Mg4KPAs2 (space group P4/mmm) by DFT (LDA) → computed minimum vertical band gap 1.208 eV
Xe (space group Im-3m), at 1 GPa by HISS → computed minimum vertical band gap 7.900 eV, optical transition energy (median) 11.46 eV [observed: Xe (fcc, Fm-3m) at ambient pressure: band gap 9.3 eV]
Ag3RhSc4 (space group P4/mmm) by DFT-r2SCAN → B_0 100 GPa
VHf5C6 (space group C2/m) by DFT-r2SCAN → reflectivity at 589 nm 44.98 %, 589 nm refractive index 3.549, 193 nm refractive index 1.927
C10H4N2S2 (space group P-1) by HSE06+D3(BJ) → computed minimum vertical band gap 2.914 eV, direction-averaged hole mass m_h (harmonic mean) 1.850 m_0
OsNa2Cl6 (space group R-3), under biaxial strain of -0.5% in the (0001) plane by r2SCAN+rVV10 → maximum atom-resolved spin moment 1.341 μB, E_strain 0.163 meV per atom, average in-plane stress (σ_xx + σ_yy)/2 (tensile > 0) -0.232 GPa
MgCdZn2S4 (space group I-42m) by DFT-PBEsol → direction-averaged hole mass m_h (harmonic mean) 0.427 m_0, Voigt–Reuss–Hill shear modulus 24.12 GPa, Hill Young's modulus E_H 64.76 GPa, single-crystal elastic constant C11 85.11 GPa, single-crystal elastic constant C12 58.68 GPa
omega-phase titanium, +3.6% shear, axes [11-20] and [1-100] by DFT-r2SCAN → mean NN distance 2.668 angstrom, smallest first-neighbour distance of titanium 2.590 angstrom, first-shell Ti bond distance (max.) 3.027 angstrom
C8H8O2Se2 (space group P-1), on the lattice of C8H8O2S2 by HSE06+D3 → computed band gap E_g 1.76 eV
CuOI (space group Pna2_1) by HSE06+D3(BJ) → ΔH_f -0.21 eV per atom
SrLi4As2 (space group R-3m) by PET-MAD-S 1.6 (machine-learned potential) → ΔH_f -1.01 eV per atom
Si4AsN3O2 (space group Cc), P1-ordered, unlike-pair fraction 31% by MACE-MPA-0 (machine-learned potential) → V/N 13.9 Å^3/atom